r²SCAN+rVV10 predicts that a-B$_{74}$O$_9$Si$_{17}$ (ρ = 2.063 g/cm³) (remark: a learned potential made the glass; this method failed its lab check; its conductivities tend to be low) has a Allen-Feldman thermal conductivity at 300 K of 0.887 W/(m K) and a thermal diffusivity at 300 K of 0.418 mm²/s.